Computed values

With the study of a defect (r2SCAN+rVV10, against HSE06's band edges), we obtain for Sn on S's site in Hg2Cd3SeS4 in I-4m2 a ΔHf of the defect at EF = E_VBM + Eg/2 in its most favorable growth limit of 2.29 eV and a defect formation energy E_f (most stable site, EF at mid-gap, growth conditions favoring the defect) of 2.29 eV.
With the study of a defect (r2SCAN, against HSE06's band edges), we obtain for a H interstitial in Cd2OSe in I-42d a ΔHf of the defect at EF = E_VBM + Eg/2 in its most favorable growth limit of -0.19 eV.
Calculations on a Sn-for-Bi substitution in Bi2O2S in Pnnm with the study of a defect (r2SCAN, against HSE06's band edges) yield a ΔHf of the defect at EF = E_VBM + Eg/2 in its most favorable growth limit of 0.86 eV.
With the study of a defect (r2SCAN+rVV10, against HSE06's band edges, with one trapped carrier's self-interaction removed), we obtain for a Li-for-Mg substitution in MgCd3Te4 (magnesium cadmium telluride) in P-43m a ΔHf of the defect at EF = E_VBM + Eg/2 in its most favorable growth limit of 0.21 eV.
Calculations on a Ni-for-Sn substitution in ZnIn2SnO6 (zinc indium tin oxide) in R3 with the study of a defect (r2SCAN, against HSE06's band edges) yield a ΔHf of the defect at EF = E_VBM + Eg/2 in its most favorable growth limit of 1.35 eV.
With the study of a defect (r2SCAN+rVV10, against HSE06's band edges), we obtain for an O interstitial in CdGa4Sb4S in R3m a ΔHf of the defect at EF = E_VBM + Eg/2 in its most favorable growth limit of 1.88 eV and a midgap interstitial formation energy E_form relative to the elemental phase of -1.42 eV.
Calculations on As on O's site in Bi2(SeO3)2(SeO4) in C2/c with the study of a defect (r2SCAN, against HSE06's band edges) yield a ΔHf of the defect at EF = E_VBM + Eg/2 in its most favorable growth limit of 6.21 eV.
With the study of a defect (r2SCAN, against HSE06's band edges), we obtain for a H interstitial in Si(CN2)2 in Pn-3m a ΔHf of the defect at EF = E_VBM + Eg/2 in its most favorable growth limit of 1.75 eV.
Calculations on a Fe-for-Cd substitution in Ag2CdSnSeS3 in Cm with the study of a defect (r2SCAN+rVV10, against HSE06's band edges) yield a ΔHf of the defect at EF = E_VBM + Eg/2 in its most favorable growth limit of 0.40 eV.
Calculations on a Fe interstitial in wurtzite SiC with the study of a defect (r2SCAN, against HSE06's band edges) yield a ΔHf of the defect at EF = E_VBM + Eg/2 in its most favorable growth limit of 5.66 eV and a midgap interstitial formation energy E_form relative to the elemental phase of 5.57 eV.
With the study of a defect (r2SCAN, against HSE06's band edges), we obtain for a N-for-O substitution in β-Al2TiO5 in Cmcm a ΔHf of the defect at EF = E_VBM + Eg/2 in its most favorable growth limit of 2.82 eV and a defect formation energy E_f (most stable site, EF at mid-gap, growth conditions favoring the defect) of 1.87 eV.
With the study of a defect (r2SCAN, against HSE06's band edges), we obtain for a C-for-P substitution in Na3Ca3AlP4 (sodium calcium aluminum phosphide) in P63mc a ΔHf of the defect at EF = E_VBM + Eg/2 in its most favorable growth limit of 2.46 eV.
With the study of a defect (r2SCAN+rVV10, against HSE06's band edges), we obtain for interstitial Na in CuHg2InSe4 in Cm a ΔHf of the defect at EF = E_VBM + Eg/2 in its most favorable growth limit of 0.27 eV and a midgap interstitial formation energy E_form relative to the elemental phase of -1.63 eV.
With the study of a defect (r2SCAN+rVV10, against HSE06's band edges), we obtain for an Ag interstitial in In3AlAs4 (indium aluminum arsenide) in P-43m a ΔHf of the defect at EF = E_VBM + Eg/2 in its most favorable growth limit of 1.21 eV and a midgap interstitial formation energy E_form relative to the elemental phase of 1.21 eV.
With the study of a defect (r2SCAN, against HSE06's band edges), we obtain for interstitial H in ZnSnAsP in I212121 a ΔHf of the defect at EF = E_VBM + Eg/2 in its most favorable growth limit of 1.41 eV.
With the study of a defect (r2SCAN+rVV10, against HSE06's band edges), we obtain for an As-for-Se substitution in Na3GaSe3 (sodium gallium selenide) in P21/c a ΔHf of the defect at EF = E_VBM + Eg/2 in its most favorable growth limit of 0.94 eV.
With the study of a defect (r2SCAN, against HSE06's band edges), we obtain for a Ni-for-Ge substitution in chalcopyrite MgGeAs2 a ΔHf of the defect at EF = E_VBM + Eg/2 in its most favorable growth limit of 1.94 eV.
With the study of a defect (r2SCAN, against HSE06's band edges), we obtain for a Co interstitial in Sr7W4O19 (strontium tungsten oxide) in C2/m a ΔHf of the defect at EF = E_VBM + Eg/2 in its most favorable growth limit of -0.47 eV and a Co_i formation energy (EF at midgap, elemental Co reference) of -0.47 eV.
Calculations on a Li-for-Al substitution in B3 AlP with the study of a defect (r2SCAN, against HSE06's band edges, with one trapped carrier's self-interaction removed) yield a ΔHf of the defect at EF = E_VBM + Eg/2 in its most favorable growth limit of 2.30 eV.
With the study of a defect (r2SCAN, against HSE06's band edges), we obtain for a Cu interstitial in Ba2Si5N8 in Pmn21 a ΔHf of the defect at EF = E_VBM + Eg/2 in its most favorable growth limit of 3.08 eV and a Cu_i formation energy (EF at midgap, elemental Cu reference) of 3.08 eV.
Calculations on Ni on Y's site in Y3BiO6 in R-3 with the study of a defect (r2SCAN, against HSE06's band edges) yield a ΔHf of the defect at EF = E_VBM + Eg/2 in its most favorable growth limit of 0.27 eV.
With the study of a defect (r2SCAN, against HSE06's band edges, with one trapped carrier's self-interaction removed), we obtain for a F interstitial in Bi2Si2O7 in C2/m a ΔHf of the defect at EF = E_VBM + Eg/2 in its most favorable growth limit of 0.09 eV and a midgap interstitial formation energy E_form relative to the elemental phase of -2.80 eV.
Calculations on an O interstitial in Cu2HgSiTe3S in Cm with the study of a defect (r2SCAN+rVV10, against HSE06's band edges) yield a ΔHf of the defect at EF = E_VBM + Eg/2 in its most favorable growth limit of 2.41 eV and a midgap interstitial formation energy E_form relative to the elemental phase of -2.04 eV.
With the study of a defect (r2SCAN, against HSE06's band edges), we obtain for a Sn-for-P substitution in Cu3POSe3 in Cm a ΔHf of the defect at EF = E_VBM + Eg/2 in its most favorable growth limit of 1.91 eV and a defect formation energy E_f (most stable site, EF at mid-gap, growth conditions favoring the defect) of 1.91 eV.